At the ωB97M-V//ωB97X-D3(BJ) level, the gas-phase dissociation Al(O)Me⁻ → AlO + CH3⁻ (remark: not checked against measurements) shows an energy change on dissociation at 0 K of 3.84 eV.
According to ωB97M-V//ωB97X-D3(BJ), the gas-phase dissociation Hf(SiH3)Cl3⁺ → HfCl3⁺ + SiH3 (remark: not checked against measurements) has an energy change on dissociation at 0 K of 1.39 eV.
According to ωB97M-V//ωB97X-D3(BJ), the splitting of the free IBr⁺ molecular ion into a singly charged iodine cation and a neutral bromine atom (remark: not checked against measurements) has an energy change on dissociation at 0 K of 2.25 eV.
At the ωB97M-V//ωB97X-D3(BJ) level, the gas-phase dissociation TiOI⁺ → TiI⁺ + O (remark: not checked against measurements; unsure, as CCSD(T) disagrees) shows an energy change on dissociation at 0 K of 5.64 eV.